{"compound": "MgO8Ta2Zr", "space_group": "P2, no. 3", "system": "neutral tantalum monovacancy (site 1 of 2), 24-atom cell", "method": "AK13", "net spin magnetisation per cell [Bohr magnetons]": 4.999, "maximum atom-resolved spin moment [Bohr magnetons]": 0.984}